Computed values

DFT (r2SCAN) gives AlCsSeS (#40) (uniaxial ε_[001] = +1%, ε_⊥ = 0) an average nearest-neighbor distance of 2.634 Å, a minimum distance from Cs to its nearest neighbors of 3.630 Å and a maximum distance from Cs to its first-shell neighbors of 4.376 Å.
r2SCAN+rVV10 gives Fe7Al2 (P-3m1) a DOS within ~0.2 eV of E_F of 0.493 states/eV per atom, a spin polarisation of the electronic states near the Fermi level of -39.51 % and a maximum local spin moment of 2.642 Bohr magnetons.